Calculated properties

ωB97M-V//r2SCAN+rVV10 with a CCSD(T) cluster correction run on Si(100)-(2×1) passivated with one H per dimer atom (two per dimer), etch step (*Si)2(*SiH)Si(OH) + H2O(g) + H2O(g) → (*Si)(*SiH)Si(OH)2 + *SiH + H2O(g) (H2O breaking the Si-Si back bond, with a second H2O as the proton's relay), 1.18 nm² cell (remark: r2SCAN+rVV10 missed its lab check on barriers) finished: activation energy E_a, referenced to the adsorbed state = 2.00 eV, saddle-point energy relative to the separated reactants = 1.10 eV, E_a,rev (from the adsorbed products) = 1.82 eV
RPBE//r2SCAN+rVV10 run on H-covered GaN(0001), with one Si atom in the nearest like top site that isn't bonded to the site, reaction H* + H* → H2(g) (recombinative desorption) at two neighbouring top atoms (Ga-H and Ga-H), H on three top atoms in four, 1.05 nm² cell (remark: r2SCAN+rVV10 missed its lab check on barriers) finished: activation energy barrier (E_a) = 1.84 eV, activation energy of the reverse reaction starting from the adsorbed products = 0.10 eV
r2SCAN+rVV10 run on clean Si(001)-2×1, with its top layer of Ge, reaction BH3(g) → BH2* + H* (dissociative adsorption) at the two atoms of one dimer (bare Ge and bare Ge), 2.36 nm² cell (remark: this method missed its lab check on barriers) finished: E_a (relative to the adsorbed state) = 0.12 eV, ΔE_TS with reactants at infinite separation as reference = -1.39 eV, reverse barrier = 0.10 eV
ωB97M-V//r2SCAN+rVV10 run on methylated amorphous SiO2 with 2.8 × 10¹⁴ Si-CH3/cm² and 1.4 × 10¹⁴ OH/cm² (SiOCH model), reaction O-H* + Mo(cht)(CO)3 → O-Mo(CO)3(cht·H)* (Mo(cht)(CO)3 = tricarbonyl(cycloheptatriene)molybdenum), 1.45 nm² cell (remark: r2SCAN+rVV10 missed its lab check on barriers; a lower path may exist; a structure isn't fully relaxed; one patch of a glass that a learned potential made; the slab may have a lower form) finished: activation energy E_a referenced to the adsorbed state = 1.13 eV, ΔE‡ relative to the separated reactants = 0.28 eV
rev-vdW-DF2//r2SCAN+rVV10 run on H-covered GaN(000-1), reaction H(g) + H* → H2(g) (abstraction by a radical) at a surface N atom, H on three top atoms in four, 1.05 nm² cell (remark: r2SCAN+rVV10 missed its lab check on barriers) finished: E_a (relative to the adsorbed state) = 0.17 eV, ΔE_TS with reactants at infinite separation as reference = 0.06 eV, activation energy of the reverse reaction starting from the adsorbed products = 0.19 eV, effective energy barrier including the desorption step (largest climb from any state to any later state) = 0.17 eV
RPBE//r2SCAN+rVV10 run on clean Si(001)-2×1, strained by −3.0% in its plane, reaction As (adatom) + Si (top layer) → As (top layer) + Si (adatom) (an adatom's exchange into the top layer), 2.22 nm² cell (remark: not checked against measurements; a bare dimer is flat rather than buckled in some state) finished: activation energy barrier (E_a) = 0.97 eV, reverse barrier = 1.03 eV, overall barrier height, largest energy difference between any state and a later, higher one = 1.01 eV
rev-vdW-DF2//r2SCAN+rVV10 run on pristine Mo(110), reaction [C4H10O3P]* + Mo(CO)6 → [C4H10O3P]Mo(CO)5* + CO at a full inhibitor layer of butylphosphonic acid (bound by BuPO3H2 → PC4H10O3* + ½ H2; 5.9 per nm²), 1.54 nm² cell (remark: not checked against measurements; from a constrained structure, not a true saddle; its electronic state is in doubt) finished: activation energy E_a referenced to the adsorbed state = 6.33 eV
rev-vdW-DF2//r2SCAN+rVV10 run on NH2/NH-terminated amorphous Si3N4 (4.3 NH2/nm², 4.3 NH/nm²), reaction EtSH → SEt* + H* (by S-H scission, opening one of the surface's Si-N bonds; EtSH = ethanethiol), 1.16 nm² cell (remark: r2SCAN+rVV10 missed its lab check on barriers; its edge-sharing tetrahedra may be unusually reactive; one patch of a glass that a learned potential made; the slab has a lower form) finished: activation energy E_a referenced to the adsorbed state = 0.69 eV, ΔE‡ relative to the separated reactants = 0.07 eV